| Compound | Functional | Remark | Result | experiment |
|---|---|---|---|---|
| F-43m GaAs(110) grown on Amm2 BaTiO3(010) | r2SCAN+rVV10 | - | interface separation energy 1.14 J/m²; shortest film–substrate distance 1.97 Å; interfacial dipole 1.65 eV | - |
| P6_3/mmc Ti(0001) grown on P6_3/mmc Al5C3N(0001) | r2SCAN+rVV10 | this method failed a lab check: work of separation | interface separation energy 2.40 J/m² | - |
| P4/nmm BiOI(001) deposited on P-42_1m BaTe3(100), lattice match 2 | r2SCAN+rVV10 with HSE06 band edges | - | barrier height for holes going from the film to the substrate -1.29 eV; barrier height for electrons going from the substrate to the film -0.665 eV | - |
| SiGe (Ge fraction 0.8125)/SiSn (Sn fraction 0.125) heterojunction on Si0.875Sn0.125(001) | HSE06 + SOC | - | barrier height for electrons going from the first layer to the second layer -0.406 eV; barrier height for holes going from the first layer to the second layer 0.361 eV; calculated bandgap of the first layer 0.874 eV; calculated bandgap of the second layer 0.829 eV | - |
| film of Im-3m Fe(110) on F-43m GaN(110), lattice match 2 | r2SCAN+rVV10 with HSE06 band edges | this method failed a lab check: a barrier's change between two metals on one substrate | Schottky barrier to the conduction band 0.698 eV; Schottky barrier to the valence band 2.31 eV | Fe on GaN: Schottky barrier for electrons 0.85 eV (chemically cleaned, air-exposed surface, I-V) |
| Fm-3m ZrO2(110) deposited on Fd-3m MgSc2S4(110) | r2SCAN+rVV10 with HSE06 band edges | - | barrier height for holes going from the film to the substrate -1.27 eV; barrier height for electrons going from the substrate to the film 1.12 eV | - |
| SiGe (Ge fraction 0.0625)/SiGe (Ge fraction 0.625) heterojunction on Si0.625Ge0.375(001) | HSE06 + SOC | - | barrier height for electrons going from the first layer to the second layer 0.419 eV; barrier height for holes going from the first layer to the second layer -0.435 eV; calculated bandgap of the first layer 0.892 eV; calculated bandgap of the second layer 0.876 eV | - |
| P42/mnm ZnF2(101) on P42/mnm MnF2(101) | r2SCAN+rVV10 | - | interface separation energy 1.56 J/m²; shortest film–substrate distance 2.01 Å; interfacial dipole 0.225 eV | - |
| monolayer HfSe2 on Y(0001) | r2SCAN+rVV10 | the sheet didn't stay whole | rigid work of separation 2.39 J/m²; out-of-plane spacing between the 2D layer and the electrode 2.01 Å; work function Φ of the contact 3.24 eV; vacuum level shift on adding the 2D layer 1.46 eV | - |
| P63/mmc InSe(0001) on R3m MoS2(0001) | r2SCAN+rVV10 with HSE06 band edges | - | barrier height for holes going from the film to the substrate 0.0184 eV; barrier height for electrons going from the substrate to the film -0.271 eV | - |
| Fm-3m LiCl(100) on C2/m In2Ge2O7(111), fit 2 | r2SCAN+rVV10 | - | interface separation energy 0.752 J/m²; shortest film–substrate distance 1.86 Å; interfacial dipole 0.206 eV | - |
| Fm-3m BaF2(110) grown on Fm-3m CaO(100) | r2SCAN+rVV10 | - | interface separation energy 0.418 J/m²; shortest film–substrate distance 2.59 Å; interfacial dipole -0.429 eV | - |